With r2SCAN, we obtain for LaGe5 (Immm) an energy of formation of -0.27 eV/atom.
Calculations on NaBaBr₃ (101) (Pnma) with r2SCAN yield a surface energy of 0.25 J/m2.